Sc$_3$Zr$_2$N$_4$ (space group R$\bar{3}$m) was studied in r²SCAN+SOC, where its density of states within about 0.2 eV of the Fermi level equals 0.315 states/eV per atom.
Hf3S5Te (space group P3m1) (+2.4% biaxial strain in the (0001) plane) was studied in r²SCAN+rVV10, where its density of states within about 0.2 eV of the Fermi level equals 0.167 states/eV per atom.
V$_2$CrB$_6$ (space group P6/mmm) was studied in r²SCAN+SOC, where its density of states within about 0.2 eV of the Fermi level equals 0.390 states/eV per atom, its largest spin moment on one atom equals 1.863 μB and its largest orbital moment on one atom, in size equals 0.012 μB.
Within OFR2, RbTiBr$_3$ (space group P6$_3$/mmc) (-0.8% biaxial strain in the (11-20) plane) is found to have a density of states within about 0.2 eV of the Fermi level of 0.503 states/eV per atom.
Within WC, PbGeAs$_2$ (space group P$\bar{4}$m2) is found to have a density of states within about 0.2 eV of the Fermi level of 0.501 states/eV per atom and a mean Fermi velocity of 5.235 10⁵ m/s.
K$_2$BaIrO$_5$ (space group Immm) (at 4 GPa) was studied in DFT (r2SCAN), where its density of states within about 0.2 eV of the Fermi level equals 0.616 states/eV per atom.
Within WC, Ni$_3$In$_2$Te$_2$ (space group C2/m) (on the lattice of Ni3Bi2Te2) is found to have a density of states within about 0.2 eV of the Fermi level of 0.586 states/eV per atom.
Within DFT (LDA), PdPtCu$_2$O$_4$ (space group P2/m) (-3% uniaxial strain along [001]) is found to have a density of states within about 0.2 eV of the Fermi level of 0.698 states/eV per atom and a uniaxial stress, positive in tension of -9.019 GPa.
Within DFT (PBEsol), FeCo$_2$Ni$_2$ (space group R3m) (-0.75% biaxial strain in the (0001) plane) is found to have a density of states within about 0.2 eV of the Fermi level of 1.157 states/eV per atom, a spin polarisation near the Fermi level of -57.26 %, a largest spin moment on one atom of 2.176 μB, an energy relative to the unstrained cell of 1.380 meV/atom and a mean in-plane stress, positive in tension of -3.380 GPa.
Within WC, NiO (space group Fm-3m) (+1.6% biaxial strain in the (001) plane, other dimensions held) (remark: not the ground state) is found to have a density of states within about 0.2 eV of the Fermi level of 0.669 states/eV per atom, a mean Fermi velocity of 2.918 10⁵ m/s, a spin polarisation near the Fermi level of -2.42 % and a largest spin moment on one atom of 1.347 μB. When unstrained NiO (rock salt, Fm-3m) is measured, the ordered moment is 2 μB (for Ni).
Within DFT (r2SCAN), BaLa$_2$O$_2$ (space group I4/mmm) (+2% biaxial strain in the (110) plane) (remark: doubtful: the average over energy may be far from the value at the Fermi level itself, and can even change the other way) is found to have a density of states within about 0.2 eV of the Fermi level of 0.870 states/eV per atom.
Within TPSS, TlPtBiO$_6$ (space group P312) is found to have a density of states within about 0.2 eV of the Fermi level of 0.177 states/eV per atom.
Within rVV10, ordered GaP$_{0.5}$As$_{0.5}$ (space group P4/mmm) is found to have a density of states within about 0.2 eV of the Fermi level of 0.491 states/eV per atom and a mean Fermi velocity of 7.521 10⁵ m/s.
Within DFT (r2SCAN), Cr$_2$Ir (space group Cmcm) (-3% biaxial strain in the (001) plane) (remark: doubtful: the average over energy may be far from the value at the Fermi level itself, and can even change the other way) is found to have a density of states within about 0.2 eV of the Fermi level of 1.127 states/eV per atom.
Within r²SCAN+rVV10, platinum ditelluride (space group P2$_1$/c) is found to have a density of states within about 0.2 eV of the Fermi level of 0.409 states/eV per atom, a shear modulus (Hill average) of 24.47 GPa, a Young's modulus (Hill average) of 66.69 GPa and a Poisson's ratio (Hill average) of 0.362.
Within hybrid DFT (HSE06), Ba$_3$BiAs$_4$ (space group Immm) (+2.25% uniaxial strain along [001]) (remark: doubtful) is found to have a density of states within about 0.2 eV of the Fermi level of 0.201 states/eV per atom.